Calculated properties

trigonal Ga3PAs2 [P3m1] was studied in GGA-PBE, where its compression modulus equals 68 GPa. Within GGA-PBEsol, orthorhombic W2MoSe9 [Cmmm] is found to have a compression modulus of 59 GPa. Within MACE-MPA-0 (machine-learned potential), rhombohedral Ni4GeSi3 [R3] is found to have a compression modulus of 174 GPa. trigonal SrBa2O3 [P-3m1] was studied in GGA-PBE, where its compression modulus equals 72 GPa. hexagonal Hf3Si3N8 [P-6] was studied in GGA-PBEsol, where its compression modulus equals 159 GPa. Within LDA, 2H-WSe2 [P63/mmc] is found to have a compression modulus of 64 GPa. Experimentally, WSe2 (P63/mmc) has a bulk modulus of 72 GPa. Within GGA-PBEsol, ZrMoC2 [P4/mmm] is found to have a compression modulus of 289 GPa. Within WC, trigonal Bi2AlGa [P3m1] is found to have a compression modulus of 43 GPa. Within PW91, tetragonal Ge2SSe [P4/mmm] is found to have a compression modulus of 59 GPa. Within GGA-PBEsol, cubic GeTe [Fm-3m] (lattice parameters set to MnTe values) is found to have a compression modulus of 105 GPa. In experiments on unstrained GeTe (R3m), the bulk modulus is 49.9 GPa. Within LDA, rhombohedral KSbS2 [R-3m] is found to have a compression modulus of 51 GPa. monoclinic Hg2SSe [Cm] was studied in PET-OMAD-S (machine-learned potential), where its compression modulus equals 53 GPa. tetragonal Sr2NaSiCl [P4mm] was studied in PET-MAD-S 1.6 (machine-learned potential), where its compression modulus equals 18 GPa. Li2SbNbO6 [R-3] was studied in PET-OMAD-S (machine-learned potential), where its compression modulus equals 140 GPa. Within SevenNet-l3i5 (machine-learned potential), hexagonal GaScO3 [P6_3cm] is found to have a compression modulus of 176 GPa. Within PET-OMAD-S (machine-learned potential), trigonal Mo3Nb2ZrN6 [P3m1] is found to have a compression modulus of 304 GPa.